Simulation summary

Formula, System, Method, Remark, Result
crystalline InGaZnO4 (R3m) containing 4.9×10²⁰ cm⁻³ of substitutional Hf on 4% of the Ga positions, "crystal with separate Ga and Zn layers, neutral dopants in a periodic supercell, undoped r2SCAN lattice parameters, without SOC", TASK on r2SCAN geometries, the same calculation in HSE06 missed its lab check, "Burstein–Moss shift of the undoped host at the same electron concentration in the rigid-band approximation 0.721 eV; m*_opt (undoped host, rigid bands, same electron concentration) 0.369 m_e; bare plasma frequency ωp of the pristine host under rigid-band n-type doping to the same carrier density 1.35 eV"
CH3C(CH)CH* → CH3C(C)CH* + H* on the N-terminated ε-TaN(10-11) surface, -, harmonic transition-state theory on r2SCAN+rVV10//rev-vdW-DF2, "the same calculation in rev-vdW-DF2 missed its lab check on barriers; the barrier may be far too high, as the path may not begin at the reactant's lowest pose", "log10 of the forward rate constant in s⁻¹ at 200 °C 2.0; log10 of the forward rate constant in s⁻¹ at 300 °C 3.9; log10 of the forward rate constant in s⁻¹ at 400 °C 5.2; log10 of the reverse rate constant in s⁻¹ at 300 °C, per site at unit coverages 3.0"
SiH2 adsorbed on hydroxylated monoclinic ZrO2(-111) with 4.5 × 10¹⁴ bridging OH per cm², "non-dissociative adsorption, θ = 0.75 nm⁻²", ωB97M-V//r2SCAN+rVV10, not checked against measurements; a bond of the surface opens, "adsorption energy, defined as E(adsorbate/surface) − E(surface) − E(free adsorbate) -2.52 eV"
free-standing pristine monolayer 1H-WS2, -, r2SCAN+rVV10, -, "top filled electronic level, measured from the vacuum level -5.95 eV; LUMO level (vacuum level = 0) -3.98 eV"